Calculated properties

Ti migration in bulk fcc Rh by RPBE (remark: the same calculation in r2SCAN missed its lab check) → vacancy-mediated migration barrier of substitutional Ti on Rh sites, as an Ti–vacancy pair 1.84 eV